{"formula": "a-Si3N4 with NH2 and NH (reconstructed) + 3.4 HCl nm⁻²", "case": "recoil ejection of NH3 from the surface, kick along the outward normal to the group NH3 as a whole, which has 1 N-Si bond to the surface and whose N lies 2.00 Å below the highest atom, 1.16 nm² cell at 0 K, one trajectory after a recoil of 4.206 eV", "xc": "r²SCAN molecular dynamics", "remark": "may be off, as the trajectory didn't conserve energy well; a learned potential made the glass", "NH3 height at 125.02 fs relative to its initial position [Å]": 3.51}